AuAlNBr (space group R3m) | PBE+D3(BJ) | E_form: 0.25 eV atom⁻¹
In3Al3PSb5 (space group Pm) | PET-OMAD-S (machine-learned potential) | lowest Γ-point phonon frequency excluding acoustic modes (imaginary reported as negative): 28.05 cm^-1